According to bond-order (force field), wurtzite GaAs (-1% (112̄0) biaxial strain) has an E_strained − E_unstrained of 2.091 meV atom⁻¹ and a mean biaxial stress (tension positive) of -1.482 GPa.
According to hybrid DFT (HSE06), cubic Cs₂SrCdCl₆ in Fm3̄m (-0.8% (110) biaxial strain) has a calculated E_g^dir of 5.606 eV, an E_strained − E_unstrained of 1.169 meV atom⁻¹ and a mean biaxial stress (tension positive) of -0.340 GPa.
At the PET-MAD-S 1.6 (machine-learned potential) level, tetragonal CdZnSi₂As₄ in I4̄ (+2% biaxial (100) strain at constant perpendicular cell length) (remark: without LO-TO splitting) shows a top zone-centre optical mode of 366 cm-1.
According to DFT (r2SCAN), rhombohedral Li₂MgZnH₆ in R3 has a hole conductivity effective mass (directional harmonic mean) of 1.970 m_0 and a max. Γ phonon freq. (computed cell) of 1471 cm-1.
In experiments on unstrained HfO2 (monoclinic, P21/c), the highest zone-centre phonon is 774 cm⁻¹ (highest Raman-active mode, Raman spectroscopy). At the DFT (r2SCAN) level, cotunnite HfO₂ (-2% uniaxial strain parallel to [010]) (remark: without LO-TO splitting) shows a top zone-centre optical mode of 712 cm-1.
At the DFT-LDA level, orthorhombic Ag₃Al₅ in Cmm2 shows a N(E) within ~0.2 eV of E_F of 0.365 states/eV per atom.
At the HSE06+D3(BJ) level, monoclinic GeP in C2/m shows a N(E) within ~0.4 eV of E_F of 0.033 states/eV per atom and a max. Γ phonon freq. (computed cell) of 398.3 cm-1.
At the PET-MAD-S 1.6 (machine-learned potential) level, rhombohedral InB₄NSb₄ in R3m shows a V/N of 17.8 Å^3/atom.
At the DFT (r2SCAN) level, rhombohedral Na₂LiRhCl₆ in R3 shows a calculated E_g^dir of 2.319 eV.
At the DFT (PBEsol) level, monoclinic FrRbKH₃ in C2/m shows a static dielectric constant κ of 10.1.
At the r2SCAN+rVV10 level, Ti5Zr in P-62m shows a N(E) within ~0.2 eV of E_F of 0.993 states/eV per atom.
At the DFT (PBEsol) level, triclinic GePb₂Si₂C₄Sn in P1 shows a softest optical mode frequency at q = 0 (negative if unstable) of 84.42 cm-1.